Computed values

formula & space group & system & theory & DOS within ~0.4 eV of E_F [states/eV per atom] \\
\hline
In2PSb & R3m & S substituting for P, 25% S & DFT (PBEsol) & 0.158 \\